Computed values

Task: estimate the r2SCAN+U+rVV10 result for Sr₂CuO₂I₂ (P4/mnc, #128).
Answer: density 5.12 g/cm³ and energy relative to the most stable decomposition products 12 meV/atom

Task: estimate the r²SCAN result for CaRh₃Be₂ (P6/mmm, #191).
Answer: cell volume per atom 14.2 Å³/atom

Task: estimate the r²SCAN result for HfTa₂Co₂CuInSn₂ (P3m1, #156).
Answer: elastic shear modulus 86 GPa and tensile modulus 217 GPa

Q: What does r²SCAN give for Ba₆Mg₁₉Al₄ (F4̄3m, #216)?
A: The ΔEf is -0.12 eV per atom.

Task: estimate the HSE06 result for Bi₃O₂Se₃ (I4/mmm, #139).
Answer: theoretical band gap 0.89 eV

Task: estimate the r2SCAN+rVV10 result for In₂O₃ (indium oxide) (P3̄, #147).
Answer: ΔEf -1.73 eV per atom
Measurements on In2O3 (Ia-3) find a formation enthalpy of -1.919 eV/atom (298 K).

Q: What does DD-r2SCANH with spin-orbit coupling give for Zn₄Ta₂O₉ (P3̄c1, #165)?
A: The theoretical band gap is 5.63 eV.

Q: What does r2SCAN+rVV10 give for AlSi₄C₄N (R3m, #160)?
A: The ΔEf is -0.57 eV per atom.

Task: estimate the DD-r2SCANH with spin-orbit coupling result for YZnF₅ (C2/c, #15).
Answer: theoretical band gap 11.26 eV

Task: estimate the r²SCAN result for Ru₃O₃F₈ (P4/mcc, #124).
Answer: cell volume per atom 15.1 Å³/atom

Q: What does r2SCAN+U give for Li₃BiNi₂O₆ (Fddd, #70)?
A: The elastic shear modulus is 69 GPa and the tensile modulus is 174 GPa.

Q: What does r2SCAN+rVV10 give for GeSb2S4 (R-3m)?
A: The cell volume per atom is 22.9 Å³/atom.

Q: What does r²SCAN give for Na2RhN (Immm)?
A: The elastic shear modulus is 29 GPa and the tensile modulus is 74 GPa.

Q: What does r2SCAN+U give for WMoO₆ (P3, #143)?
A: The elastic shear modulus is 44 GPa and the tensile modulus is 101 GPa.

Task: estimate the r2SCAN+rVV10 result for CrSe2 (P-3m1).
Answer: total magnetic moment per atom 0.77 Bohr magnetons per atom

Task: estimate the r²SCAN result for MgPtAl₂O₆ (P1̄, #2).
Answer: ΔEf -2.41 eV per atom